Computed values

crystal & case & functional & remark & result \\
\hline
step Rh(acac)3* → Rh(acac)2* + acac* on the (111) face of rhodium precovered by 3.8 CO adsorbates per nm² & 1.57 nm² cell, acac: acetylacetonate & harmonic transition-state theory on rev-vdW-DF2 & this method missed its lab check on clean surfaces' barriers; DFT didn't follow the whole path; may be too fast, as any rise to the separated fragments isn't counted & 200 °C forward rate constant, log10(k/s⁻¹) 0.5; 300 °C forward rate constant, log10(k/s⁻¹) 2.8; 400 °C forward rate constant, log10(k/s⁻¹) 4.4 \\
HCOOH(ads) → HCO(ads) + OH(ads) on O-covered Ru(0001), initial O coverage 5.9 atoms nm⁻² & 1.02 nm² cell & harmonic transition-state theory on rev-vdW-DF2 & this method missed its lab check on clean surfaces' barriers; the barrier may be too high, as the path starts above the reactants' lowest state & 200 °C forward rate constant, log10(k/s⁻¹) 3.8; 300 °C forward rate constant, log10(k/s⁻¹) 5.2; 400 °C forward rate constant, log10(k/s⁻¹) 6.3; log10 of the site-normalized backward rate constant in s⁻¹ at unit coverages, 300 °C 5.9 \\